| Crystal | Symmetry | Functional | Remark | Hole mass (harmonic mean over directions) [m_e] |
|---|---|---|---|---|
| Cd₅ZnSe₄Te₂ | #8 | DFT-r2SCAN | - | 0.273 |
| CaB₂O₄ | #66 | DFT-HSE06 | doubtful | 1.331 |